Formula  System  Method  Remark  Result
a free-standing (-101) film of 7 cation layers cut from monoclinic (P21/c) ZrO2  bare  r²SCAN+rVV10  not checked against measurements; the k-mesh can miss a band edge  average ionization potential of the two surfaces 6.74 eV; χ (mean of both faces) 2.35 eV; computed E_g (counting any surface states) 4.4 eV
a free-standing (011) film of 5 cation layers cut from polar orthorhombic (Pmn21) HfO2  indexed on a 3.4 × 5.1 × 3.8 Å cell, 1×2 cell, with 1 × (O²⁻ added on the positive face and O²⁻ taken off on the negative face) per 87 Å² cell  one-shot HSE06 on r²SCAN+rVV10 orbitals and geometries  not checked against measurements; it may have no barrier to the lower form; only metastable; the k-mesh can miss a band edge  IP of the P+ surface 7.43 eV; E_vac − E_VBM at the negative polar surface 7.97 eV; electron affinity E_vac − E_C on the side with positive bound polarization charge 2.35 eV; electron affinity of the negative polar surface 2.89 eV; computed E_g (counting any surface states) 5.1 eV